With GGA-PBEsol, we obtain for orthorhombic V<sub>2</sub>Ni<sub>3</sub>Pd<sub>3</sub> (Fmmm) (remark: without LO-TO splitting) an ω<sub>max</sub>(Γ) of 277 cm^-1. With HSE, we obtain for YRu4Si6 (I-42m) a density of states N(E) averaged over approximately E<sub>F</sub> ± 0.4 eV of 0.301 states/eV per atom. With r²SCAN, we obtain for CaRh2S6 (P-31m) a formation energy of -0.66 eV per atom. With GGA-PBEsol, we obtain for TaNb2W5 (Amm2) a density of states N(E) averaged over approximately E<sub>F</sub> ± 0.4 eV of 0.515 states/eV per atom and an energy relative to the I4/mmm ordering of -2.924 meV/atom. Calculations on tetragonal SmFe2C2 (I4/mmm, tetragonal) with optPBE-vdW yield a net magnetization of 1.08 μB/atom. Calculations on trigonal NdAlSi<sub>2</sub> (P-3m1) ((0001) in-plane biaxial strain of +0.8%) with GGA-PBEsol yield an a-axis length of 4.127 angstrom, a cell length c of 10.93 angstrom, a ρ<sub>calc</sub> of 4.682 g/cm3, a ⟨d<sub>NN</sub>⟩ of 2.590 angstrom, a shortest center-to-vertex distance in the Nd coordination polyhedron of 2.995 angstrom and a longest Nd bond length in the first coordination shell of 3.469 angstrom. With r2SCAN+rVV10, we obtain for orthorhombic C<sub>2</sub>H<sub>6</sub>Br<sub>5</sub>SeTa (Cmc2<sub>1</sub>) a directional harmonic mean hole mass ⟨1/m<sub>h</sub>*⟩⁻¹ of 2.280 m_e. With r²SCAN, we obtain for cubic BaZrO<sub>3</sub> (-3% biaxial strain parallel to (110), zero out-of-plane strain) a low-frequency dielectric constant of 44.2. As measured, unstrained BaZrO3 (perovskite, Pm-3m) has a static permittivity of 43 (298 K). Calculations on rhombohedral LiRuC<sub>2</sub>O<sub>6</sub> (R-3) with HSE yield a net magnetization of 0.10 μB/atom. Calculations on tetragonal V<sub>5</sub>CoSi<sub>2</sub> (P-4m2) with PET-OMat-S (machine-learned potential) yield a shear modulus (VRH average) of 96.78 GPa, a VRH Young's modulus of 248.2 GPa, an elastic stiffness coefficient c<sub>11</sub> of 318.3 GPa, an elastic stiffness coefficient c<sub>12</sub> of 135.6 GPa, an elastic stiffness coefficient c<sub>13</sub> of 103.1 GPa and an elastic stiffness coefficient c<sub>33</sub> of 390.5 GPa. Calculations on rhombohedral SrGeF (R-3m) with SevenNet-l3i5 (machine-learned potential) (remark: without LO-TO splitting) yield an ω<sub>max</sub>(Γ) of 233 cm^-1. Calculations on monoclinic C<sub>12</sub>H<sub>16</sub>CdN<sub>2</sub>Se<sub>8</sub> (C2/m) with PBEsol+D3 (remark: doubtful: it includes the strain energy of another functional's geometry) yield a formation energy of 0.12 eV per atom. With GGA-PBEsol, we obtain for monoclinic Ba<sub>2</sub>Cu<sub>2</sub>Cd<sub>2</sub>S<sub>5</sub> (C2/m) (remark: doubtful) a low-frequency dielectric constant of 16.5. Calculations on hexagonal KLuO<sub>2</sub> (P6<sub>3</sub>/mmc) (at 5 GPa) with HSE yield a ΔV/V of -4.832 %. Calculations on Co4Ag3Al (Cm) with MACE-MPA-0 (machine-learned potential) yield a mean atomic volume of 14.0 Å3/atom. With GGA-PBEsol, we obtain for FeNi3 (I4/mmm) (on the lattice of FePd3) a theoretical VBM–CBM gap of 0.00 eV.